Calculated properties

Q: What does r²SCAN on a learned potential's geometries give for an added helium atom in amorphous TiN (average over structural realizations) (remark: a learned potential made the glass; too high, as those sites weren't relaxed in DFT)?
A: The median ΔE of the other sites relative to the lowest-energy site is 1.54 eV.